Computed values

Within r²SCAN molecular dynamics, one impact of a neutral 6.8 eV Xe atom on bare Pt(111) slab (target at 0 K, bombarded at 30° to the normal, line of incidence 2.00 and 1.15 Å from two Pt atoms in the top surface plane) (remark: one trajectory, not a mean) is found to have a maximum xenon penetration past the outermost surface atom (negative if short of it) of -1.62 Å, a smallest projectile–Pt internuclear distance during the collision of 2.22 Å and a maximum recoil energy of any Pt target atom of 1.32 eV.